Computed values

Crystal	Symmetry	Case	Theory	Calculated band gap [eV]
CuGaTeS	No. 9	under biaxial strain of -2% in the (001) plane	B3PW91	2.00
intermetallic TiPd₂	No. 139	under uniaxial strain of +3% in the [100] direction	hybrid DFT (HSE06)	0.00
Li2MgSnS4	I-4	-	HSE12s	3.77
intermetallic BaMg₂Pd	No. 63	-	DFT (r2SCAN)	0.00